C₁₆H₁₆N₂O₄S [P2₁, #4]
functional: r2SCAN+rVV10 shifted to the HSE06 gap
refractive index at 589 nm at 39° to the c axis: 1.73
n_b(589 nm): 1.95
n (λ = 589 nm, E at 33° to a): 1.98

Cs2FeCl4 [I4/mmm]
functional: r2SCAN+U+rVV10 shifted to the HSE06 gap
refractive index perpendicular to the c axis at 589 nm: 1.75
n (E ∥ c, λ = 589 nm): 1.76